crystal & symmetry & system & method & remark & result \\
\hline
amorphous InGaZnO_x (In/Ga/Zn molar ratio 1/4/1) & - & metal atom (of those within 4 Å) whose 1s level changes most at interstitial H (charge +1) & LAK on r2SCAN geometries & such values missed their lab check; a learned potential made the glass; some sites include a lasting rearrangement of the glass & absolute ⁷¹Ga C_Q (mean of 7 sites where that metal is Ga) 19.0 MHz; minimum absolute ⁷¹Ga quadrupolar coupling constant C_Q among 7 sites where that atom is Ga 10.6 MHz; maximum magnitude of C_Q(⁷¹Ga) over 7 such Ga sites 26.6 MHz; 1σ width of the distribution of ⁷¹Ga quadrupolar coupling magnitudes C_Q over 7 sites where that atom is gallium 5.2 MHz \\
gas-phase dissociative ionization e⁻ + TaCl(OEt) → Ta(OEt)⁺ + Cl + 2 e⁻ & - & - & r2SCAN-D4//ωB97X-D3(BJ) & not checked against measurements; a ground state's spin is unsure & thermochemical onset at 0 K 11.83 eV \\
one nickel atom adsorbed on a 1T-phase HfS2 monolayer & - & - & transition-state theory on rev-vdW-DF2 with r2SCAN+rVV10's prefactor & the same calculation in r2SCAN+rVV10 missed its lab check on barriers & per-path rate constant for hopping in the lowest-barrier direction at 25 °C 0.00048 s⁻¹; per-path rate constant for hopping in the lowest-barrier direction at 100 °C 0.77 s⁻¹; per-path rate constant for hopping in the lowest-barrier direction at 250 °C 3400 s⁻¹; per-path rate constant for hopping in the lowest-barrier direction at 400 °C 360000 s⁻¹ \\
hydroxylated monoclinic ZrO2(-111), with 4.5 bridging OH per nm² & - & O atom (in CH3O3S; bonded to S; accepting an H bond from O) of reacted MeSO3H (split into CH3O3S (on Zr) and H (on O)), coverage 0.75 per nm² & r2SCAN+rVV10 & other products may be lower & O-S bond distance 1.44 Å; H···A contact length of the accepted hydrogen bond (D = O) 2.12 Å; vertical offset Δz from the highest non-H atom of the pre-adsorption surface 1.5 Å \\
CaF2-type CoSi2 & - & vacancy–As defect pair (V_Si–As_Si), in the lowest form on its migration path & DFT (PBEsol) & a rival form or path lies close; not checked against measurements & lowest principal elastic dipole moment (positive sign: defect expands the lattice) -3.6 eV; intermediate eigenvalue of the elastic dipole tensor (positive for lattice expansion) -3.5 eV; elastic dipole tensor, max. principal value (> 0 for expansion) -0.4 eV \\
amorphous InGaZnO_x (In/Ga/Zn molar ratio 3/1/1) & - & Ga atom (bonded to 4 O; 3.32 Å from the defect) at an O vacancy holding one H (charge +1; as H on metal; the missing O was bonded to 2 In and 1 Ga; nearest metals Ga at 1.6 Å, In at 2.2 Å, In at 2.6 Å, In at 3.2 Å and In at 3.6 Å) & DFT (r2SCAN) & such values missed their lab check; a learned potential made the glass; the sign means little, as η is near 1 & nuclear quadrupole coupling constant C_Q of ⁷¹Ga -13.4 MHz; asymmetry parameter of the nuclear quadrupole interaction 0.98 \\
amorphous SiO2 with 4.1 OH per nm² & - & inhibitor layer of CF3C2H4SH (bound by CF3C2H4SH + OH* → C3H4SF3* + H2O), 1.45 nm² cell, 0.7 molecules per nm² & r2SCAN+rVV10 & one patch of a glass that a learned potential made; the slab has a lower form; this layer may not form & θ_vdW 0.22; diameter of the largest opening between the molecules 9.3 Å; average layer height above the surface, taken at the molecules' uppermost atoms 1.8 Å \\
Nb/graphene (single adatom) & - & - & DFT (PBEsol) & the same calculation in r2SCAN+rVV10 missed its lab check on metal adatoms; functionals disagree on its spin & E_ads (vs. isolated atom, negative = bound) -1.994 eV \\
polar orthorhombic (Pca21) HfO2 with Al on 12.5% of the cation sites and compensating vacancies on 3.12% of the O sites, with the dopants clustered on neighbouring sites & - & stress-free, Hf28Al4O62 cell, uniform polarization reversal with oxygen crossing the cation planes, through Pbcm & DFT (PBEsol) & not checked against measurements & energy barrier to polarisation reversal, ΔEb 168.1 meV per formula unit; ΔE between final and initial polarization states, E_final − E_initial, with dopants kept on their original sites 43.9 meV per formula unit; Ps along c (ΔP/2) 82.4 μC cm⁻² \\
gaseous SiCl3 & - & - & PBE0-D3(BJ) & - & d(Si-Cl), centre to ligand 2.043 Å; IAO atomic charge at the Si centre 0.83 e; q(Si) of the central atom from Bader analysis 2.20 e \\
fragmentation of adsorbed W(CH2)(CH3) into W(CH3) and CH2 adspecies on Si-terminated t-WSi2(112) & - & - & optB88-vdW//rev-vdW-DF2 & the same calculation in rev-vdW-DF2 missed its lab check & ETS − EIS, with the adsorbed reactant as initial state 1.19 eV \\
adsorbed SOCl2 on bare W(110) & - & coverage 0.88 per nm², reacted: split into S (on W), O (on W) and 2 × Cl (on W), 1 S-O and 2 S-Cl bonds opened & r2SCAN+rVV10 & - & Σq_Bader over the original adsorbate atoms -3.34 e; ΔΦ -0.27 eV \\
bare (0001) face of ruthenium & - & reaction Hf(NMe2)4 → Hf(NMe2)3* + NMe2* (Hf(NMe2)4 = tetrakis(dimethylamido)hafnium) at a full inhibitor layer of benzaldehyde (bound by benzaldehyde → C7H5O* + ½ H2; 2.5 per nm²), 1.57 nm² cell & optB88-vdW//r2SCAN+rVV10 & not checked against measurements; an unconfirmed saddle; the inhibitors move aside, over an unknown barrier & saddle-point energy relative to the isolated reactants 1.05 eV; activation barrier from the adsorbed state 2.15 eV; TS energy on the inhibited surface relative to that on the uninhibited surface, each at its best site 3.62 eV \\
reaction Mo(CH2CHCH2)Cp(CO)* → MoCp(CO)* + CH2CHCH2* on Mo(110) & - & - & rev-vdW-DF2 & - & dTS(Mo-C), breaking bond 3.28 Å; abs(ν_imag) at the TS, rigid slab 35 cm-1; net adsorbate charge at the transition state from Bader analysis -1.69 e; ΔZPE‡ (forward) -0.03 eV \\
amorphous Al2O3 with 7.2 OH/nm² & - & dicarbonyl(methylcyclopentadienyl)(nitrosyl)molybdenum adsorbed on a full inhibitor layer of acetic acid (bound by AcOH + OH* → C2H3O2* + H2O; 5.4 per nm²), 1.11 nm² cell & transition-state theory on optB88-vdW//r2SCAN+rVV10 & not checked against measurements; one patch of a glass that a learned potential made; the reference layer relaxed to a lower form; the slab has a lower form; with estimated vibrations & Ea(molecular desorption, 250 °C) in the Arrhenius rate law 0.72 eV; log10 of the first-order rate constant for molecular desorption in s⁻¹ at 150 °C 9.3; log10 of the first-order rate constant for molecular desorption in s⁻¹ at 250 °C 11.0; log10 of the first-order rate constant for molecular desorption in s⁻¹ at 350 °C 12.1 \\
an isolated pair of neutral Mo and Ir atoms & - & lowest electronic state found, relative to the separate atoms & scalar-relativistic PBE0 & not checked against measurements; lacks spin-orbit coupling, which matters here & interaction energy at a separation of 1.1 Å 140.9 eV; interaction energy at a separation of 1.2 Å 84.19 eV; interaction energy at a separation of 1.3 Å 49.13 eV; interaction energy at a separation of 1.4 Å 27.53 eV; interaction energy at a separation of 1.5 Å 14.32 eV; interaction energy at a separation of 1.6 Å 6.360 eV \\
Si(100)-2×1 fully covered by Cl-Si-Si-Cl dimers & - & one impact of a neutral 5 eV H atom, incident along the normal, on a line that passes 1.91 Å from Si 1.2 Å below the top and 0.14 Å from Si 2.5 Å below the top, slab at 0 K, depths below the host's highest atom, negative above it & r2SCAN molecular dynamics & one trajectory, not a mean & slab kinetic energy at 12.4 fs 0.00 eV; slab kinetic energy at 14.3 fs 0.00 eV; slab kinetic energy at 16.7 fs 0.20 eV; slab kinetic energy at 20.1 fs 0.72 eV; slab kinetic energy at 26.5 fs 0.53 eV; slab kinetic energy at 33.4 fs 0.29 eV \\
3C-GaP & - & P vacancy (V_P), charge 0, spin 1/2, about Cs symmetry, nucleus: P with 4 Ga at 2.35 to 2.37 Å, 2.35 Å from the atom with the most spin, mean of 2 alike & hybrid DFT (HSE06) & this charge is never the stable one; the isotropic part lacks core polarization & A_iso(³¹P) 78.2 MHz; axial hyperfine parameter b of phosphorus-31 (with A∥ = a + 2b) 12.1 MHz \\
TaAs & I41md & free-standing 0.45 nm thick (112) film, 4 atomic layers, unlike faces with the top one Ta-terminated, 300 K, current along [1-10] & PBEsol + non-self-consistent spin-orbit coupling on rescaled r2SCAN geometries & not checked against measurements; very sensitive to the Fermi level & conductance per unit width in the ballistic limit (Fermi energy shifted by -0.2 eV) 2.76 G₀/nm; conductance per unit width in the ballistic limit (Fermi energy shifted by -0.1 eV) 1.33 G₀/nm; conductance per unit width in the ballistic limit (Fermi energy shifted by +0.1 eV) 0.898 G₀/nm; conductance per unit width in the ballistic limit (Fermi energy shifted by +0.2 eV) 1.79 G₀/nm \\
amorphous InGaZnO_x (In/Ga/Zn molar ratio 5/1/6) & - & O atom (bonded to 2 In and 1 Zn; 3.83 Å from the defect) at interstitial H (charge -1; as H on metal; nearest metals Zn at 1.7 Å, In at 2.0 Å, In at 2.6 Å, Zn at 3.0 Å and Ga at 3.1 Å) & DFT (r2SCAN) & not checked against measurements; a learned potential made the glass; usually not the lowest form at this charge; without the cell's charged background, about 0.2 eV higher per unit of positive charge; with the core hole its sign may differ & O 1s binding energy shift without final-state effects, relative to the O average in the defect-free film -0.42 eV; initial-state O 1s core-level shift (CLS) from the same atom's binding energy in the pristine structure -0.05 eV \\
polar Pca2₁ Hf0.5Zr0.5O2 with cation-site fractions of 12.5% In and 12.5% Nb & - & stress-free, one quasi-random Hf12Zr12In4Nb4O64 cell, single domain, axis 1 the long one and 3 along the polarization as counted from fluorite & DFT (PBEsol) & not checked against measurements & piezoelectric charge coefficient (d33) -2.5 pm/V; piezoelectric charge coefficient (d31) -6.6 pm/V; piezoelectric charge coefficient (d32) -1.9 pm/V; piezoelectric charge coefficient (d15) -5.0 pm/V; piezoelectric charge coefficient (d24) 9.1 pm/V; d33,f of a substrate-clamped film along the c axis -4.80 pm/V \\
Hf & P63/mmc & O migration by the interstitial mechanism, in the fastest direction, nearly isotropic & PBEsol + harmonic transition-state theory on rescaled r2SCAN geometries and vibrations & the same calculation in r2SCAN missed its lab check on diffusivities & base-10 logarithm of the diffusivity D (m²/s) at 100 °C -35.8; base-10 logarithm of the diffusivity D (m²/s) at 400 °C -22.6; base-10 logarithm of the diffusivity D (m²/s) at 800 °C -16.5; Arrhenius activation energy Ea of diffusion at 400 °C 2.19 eV; log10 D0 (D0 in m²/s, T = 400 °C) -6.2 \\
ionizing electron–TaF2(NH2) collision in the gas phase that yields the TaF2 cation, a neutral NH2 fragment and 2 free electrons & - & - & ωB97M-V//ωB97X-D3(BJ) & not checked against measurements & thermochemical onset at 0 K 12.63 eV \\
(B, F) co-doped anatase TiO2 (1 B_Ti + 1 F_O in 8 f.u.) & - & lowest arrangement found, stress-free, space group P1 & r2SCAN+rVV10 & not checked against measurements & ECoN(Ti) 5.7; maximum atomic displacement of Ti relative to its ideal position 0.16 Å; maximum atomic displacement of F relative to its ideal position 0.37 Å; maximum atomic displacement of O relative to its ideal position 0.46 Å \\